Simulation summary

Within DFT-LDA, PbCdSn<sub>2</sub>Te<sub>2</sub>Se<sub>2</sub> (Pmmm) (remark: doubtful: the cell and its end members may not have kept one structure) is found to have a PbCdSn<sub>2</sub>Se<sub>4</sub>–PbCdSn<sub>2</sub>Te<sub>4</sub> mixing energy (Pmmm endmembers as reference) of 44.15 meV per atom.